Calculated properties

Task: estimate the DFT-r2SCAN result for ZrMnGe in P-62m.
Answer: D_calc 7.05 g cm⁻³, energy relative to competing phases -105 meV/atom, crystal binding energy relative to isolated atoms 4.98 eV/atom and D(E_F) 0.34 per eV per atom

Q: What does DFT-r2SCAN give for SnTa2O6 in P-1?
A: The D_calc is 6.98 g cm⁻³ and the crystal binding energy relative to isolated atoms is 6.67 eV/atom.

Task: estimate the r2SCAN+rVV10 result for Ba2Sr2O7 in P4/m.
Answer: D_calc 5.08 g cm⁻³, energy relative to competing phases 91 meV/atom and crystal binding energy relative to isolated atoms 4.81 eV/atom

Task: estimate the DFT-r2SCAN result for Sn8Ti13N7 in R3m.
Answer: D_calc 6.66 g cm⁻³, energy relative to competing phases 38 meV/atom, crystal binding energy relative to isolated atoms 5.41 eV/atom and D(E_F) 0.71 per eV per atom

Q: What does DFT-r2SCAN give for perovskite strontium molybdate(IV) in Pm-3m?
A: The D_calc is 6.07 g cm⁻³, the crystal binding energy relative to isolated atoms is 5.83 eV/atom and the D(E_F) is 0.281 per eV per atom.
Measurements on SrMoO3 (Pm-3m) find a density of 6.127 g/cm³ (cubic perovskite, theoretical density).

Task: estimate the r2SCAN+rVV10 result for La3SbTe3 in P213.
Answer: D_calc 6.79 g cm⁻³ and crystal binding energy relative to isolated atoms 5.09 eV/atom

Q: What does r2SCAN+rVV10 give for In4CdAs4Se in R3m?
A: The D_calc is 5.60 g cm⁻³, the energy relative to competing phases is 8 meV/atom and the crystal binding energy relative to isolated atoms is 3.11 eV/atom.

Task: estimate the DFT-r2SCAN result for Co15Hf8Sc9 in Fm-3m.
Answer: D_calc 8.75 g cm⁻³, energy relative to competing phases 55 meV/atom, crystal binding energy relative to isolated atoms 5.25 eV/atom and D(E_F) 0.46 per eV per atom

Task: estimate the DFT-r2SCAN result for BiSc2Se in R-3m.
Answer: D_calc 6.66 g cm⁻³, energy relative to competing phases 53 meV/atom, crystal binding energy relative to isolated atoms 4.51 eV/atom and D(E_F) 0.52 per eV per atom

Task: estimate the r2SCAN+rVV10 result for Tl2Y5B8 in R-3m.
Answer: D_calc 7.04 g cm⁻³, energy relative to competing phases 77 meV/atom, crystal binding energy relative to isolated atoms 5.68 eV/atom and D(E_F) 0.34 per eV per atom

Q: What does DFT-r2SCAN give for TlSbTeO6 in P-31c?
A: The D_calc is 6.07 g cm⁻³, the energy relative to competing phases is 25 meV/atom and the crystal binding energy relative to isolated atoms is 3.89 eV/atom.

Task: estimate the r2SCAN+rVV10 result for Sn2Cu2Pd in I4/mmm.
Answer: D_calc 9.08 g cm⁻³, energy relative to competing phases 206 meV/atom, crystal binding energy relative to isolated atoms 3.94 eV/atom and D(E_F) 0.38 per eV per atom

Task: estimate the DFT-r2SCAN result for ordered Hf0.5ZrTi0.5Si3Se in Amm2.
Answer: D_calc 5.99 g cm⁻³, energy relative to competing phases 5 meV/atom, crystal binding energy relative to isolated atoms 5.50 eV/atom and D(E_F) 0.16 per eV per atom

Q: What does DFT-r2SCAN give for CsTh6Al9Si7As2 in P-6m2?
A: The D_calc is 6.22 g cm⁻³, the energy relative to competing phases is 39 meV/atom, the crystal binding energy relative to isolated atoms is 4.82 eV/atom and the D(E_F) is 0.59 per eV per atom.

Q: What does r2SCAN+rVV10 give for BiSnRh3 in P-6m2?
A: The D_calc is 11.56 g cm⁻³, the crystal binding energy relative to isolated atoms is 4.87 eV/atom and the D(E_F) is 0.656 per eV per atom.

Q: What does DFT-r2SCAN give for CaRh2Ga2 in Fddd?
A: The D_calc is 6.67 g cm⁻³, the energy relative to competing phases is 22 meV/atom, the crystal binding energy relative to isolated atoms is 4.48 eV/atom and the D(E_F) is 0.08 per eV per atom.

Task: estimate the DFT-r2SCAN result for Sc3As2Te in I4/mmm.
Answer: D_calc 5.15 g cm⁻³, energy relative to competing phases 90 meV/atom, crystal binding energy relative to isolated atoms 4.83 eV/atom and D(E_F) 0.32 per eV per atom

Task: estimate the r2SCAN+rVV10 result for BiSr2NaTe in P4/nmm.
Answer: D_calc 5.08 g cm⁻³, energy relative to competing phases 39 meV/atom and crystal binding energy relative to isolated atoms 3.34 eV/atom

Q: What does r2SCAN+rVV10 give for Cd2HgPt in Fm-3m?
A: The D_calc is 13.83 g cm⁻³, the energy relative to competing phases is 116 meV/atom, the crystal binding energy relative to isolated atoms is 2.52 eV/atom and the D(E_F) is 0.28 per eV per atom.

Task: estimate the DFT-r2SCAN result for Nb2LaC3 in Immm.
Answer: D_calc 6.86 g cm⁻³, crystal binding energy relative to isolated atoms 7.10 eV/atom and D(E_F) 0.314 per eV per atom

Q: What does r2SCAN+rVV10 give for Al2GaV in I4/mmm?
A: The D_calc is 5.06 g cm⁻³, the energy relative to competing phases is -1 meV/atom, the crystal binding energy relative to isolated atoms is 4.18 eV/atom and the D(E_F) is 0.13 per eV per atom.

Q: What does r2SCAN+rVV10 give for CuMg8Hg6MoTe16 in Cm?
A: The D_calc is 5.64 g cm⁻³, the energy relative to competing phases is 89 meV/atom, the crystal binding energy relative to isolated atoms is 2.68 eV/atom and the D(E_F) is 0.06 per eV per atom.

Q: What does DFT-r2SCAN give for KOH in Cmcm?
A: The D_calc is 2.13 g cm⁻³ and the crystal binding energy relative to isolated atoms is 3.43 eV/atom.
Measurements on KOH (P21/m) find a cohesive energy of 980.82 kJ/mol (enthalpy of atomisation at 298 K). Measurements on KOH (α, P21/m) find a density of 2.12 g/cm³ (298 K).

Task: estimate the optB86b-vdW result for tantalum ditelluride in R-3c.
Answer: D_calc 8.58 g cm⁻³, energy relative to competing phases 57 meV/atom and D(E_F) 0.59 per eV per atom
When TaTe2 (C2/m) is measured, the density is 9.4 g/cm³.

Q: What does DFT-r2SCAN give for BaTiO2(O2) in P4bm?
A: The D_calc is 4.70 g cm⁻³, the energy relative to competing phases is 209 meV/atom and the crystal binding energy relative to isolated atoms is 5.63 eV/atom.

Q: What does DFT-r2SCAN give for Ag4SiO5 in I-4?
A: The D_calc is 6.42 g cm⁻³, the energy relative to competing phases is 137 meV/atom, the crystal binding energy relative to isolated atoms is 3.92 eV/atom and the D(E_F) is 0.33 per eV per atom.

Q: What does DFT-r2SCAN give for Al4Sc6B9 in P3m1?
A: The D_calc is 3.38 g cm⁻³, the energy relative to competing phases is 65 meV/atom, the crystal binding energy relative to isolated atoms is 5.68 eV/atom and the D(E_F) is 0.33 per eV per atom.

Task: estimate the r2SCAN+rVV10 result for galena (lead sulfide) in Fm-3m.
Answer: D_calc 7.56 g cm⁻³ and crystal binding energy relative to isolated atoms 3.74 eV/atom
In the lab, it shows a density of 7.6 g/cm³ (rock salt, 300 K) and a cohesive energy of 574.2 kJ/mol, or 2.976 eV per atom (standard enthalpy of atomisation at 298 K).

Task: estimate the r2SCAN+rVV10 result for Ge5Se6 in C2/m.
Answer: D_calc 5.67 g cm⁻³, energy relative to competing phases 88 meV/atom, crystal binding energy relative to isolated atoms 3.49 eV/atom and D(E_F) 0.36 per eV per atom

Q: What does DFT-r2SCAN give for In2Zr2C in P-3m1?
A: The D_calc is 7.29 g cm⁻³, the energy relative to competing phases is 47 meV/atom, the crystal binding energy relative to isolated atoms is 5.39 eV/atom and the D(E_F) is 0.31 per eV per atom.

Task: estimate the DFT-r2SCAN result for GaCu2S3 in Cc.
Answer: D_calc 4.45 g cm⁻³, energy relative to competing phases 12 meV/atom, crystal binding energy relative to isolated atoms 3.82 eV/atom and D(E_F) 0.58 per eV per atom

Q: What does DFT-r2SCAN give for tungsten diboride in R-3m?
A: The D_calc is 12.27 g cm⁻³, the energy relative to competing phases is 23 meV/atom, the crystal binding energy relative to isolated atoms is 7.12 eV/atom and the D(E_F) is 0.28 per eV per atom.
Measurements on WB2 (hexagonal) find a density of 12.75 g/cm³.